RbFeF6 (space group R-3m) | r2SCAN | net magnetic moment 0.38 μB/atom